Simulation summary

formula & symmetry & system & theory & remark & result \\
\hline
BaMnOsO6 & P-31m & - & PBEsol & - & DOS near EF (about ±0.4 eV) 0.457 states/eV per atom; degree of spin polarisation around EF 32.55 %; largest atomic spin magnetic moment 2.193 μ_B; ΔE relative to the P312 configuration 63.91 meV per atom \\
Ru2VO6 & Cmmm & - & rMS-RPBEl & - & DOS near EF (about ±0.4 eV) 0.486 states/eV per atom \\
Ta3Ti3WIr5 & Cmm2 & at 10 GPa & r2SCAN & - & DOS near EF (about ±0.4 eV) 0.580 states/eV per atom \\
Ni3Au4 & I4/mmm & spins alternating (110) planes & r2SCAN & - & DOS near EF (about ±0.4 eV) 1.173 states/eV per atom; largest atomic spin magnetic moment 0.000 μ_B \\
V3MoC4 & I4/mmm & - & HISS & - & DOS near EF (about ±0.4 eV) 0.412 states/eV per atom \\
Hf2TiVO8 & Pmm2 & -1.6% uniaxial strain along [010] & PBEsol & - & DOS near EF (about ±0.4 eV) 0.245 states/eV per atom; degree of spin polarisation around EF 85.23 %; largest atomic spin magnetic moment 0.934 μ_B; E_strain 2.536 meV per atom; uniaxial tensile stress (negative in compression) -3.902 GPa \\
Rh6AgAuZn4 & I4/mmm & - & HSE06 & - & DOS near EF (about ±0.4 eV) 0.559 states/eV per atom \\
Ba2Os3O8 & C2/m & - & PBEsol & - & DOS near EF (about ±0.4 eV) 0.598 states/eV per atom \\
PtRuNiSi3 & Pm & - & r2SCAN & - & DOS near EF (about ±0.4 eV) 0.272 states/eV per atom \\
CoNiCl6 & R-3m & - & LDA & doubtful: the average over energy may be far from the value at the Fermi level itself, and can even change the other way & DOS near EF (about ±0.4 eV) 0.701 states/eV per atom \\
ScNb2O6 & P21 & +2% uniaxial strain along [100] & SOGGA & - & DOS near EF (about ±0.4 eV) 0.405 states/eV per atom \\
Ti4InO3 & P63/mmc & - & r2SCAN & - & DOS near EF (about ±0.4 eV) 0.554 states/eV per atom; G_VRH 86.29 GPa; aggregate Young's modulus Y (VRH) 223.0 GPa; C11 270.2 GPa; C12 124.1 GPa; C13 136.4 GPa \\
Y2Rh6Al3B & P-6m2 & - & optB88-vdW & - & DOS near EF (about ±0.4 eV) 0.427 states/eV per atom \\
La3MnSb5 & P63/mcm & on the lattice of La3TiSb5 & r2SCAN & doubtful & DOS near EF (about ±0.4 eV) 0.441 states/eV per atom \\
Mg4Sc6HfZr & I4/mmm & +2% biaxial strain in the (001) plane, other dimensions held & HSE06 & - & DOS near EF (about ±0.4 eV) 0.750 states/eV per atom; E_strain 7.400 meV per atom; mean in-plane stress σ∥ (positive = tensile) 2.423 GPa \\
HfZr2Ag3 & I4/mmm & - & r2SCAN & - & DOS near EF (about ±0.4 eV) 0.958 states/eV per atom \\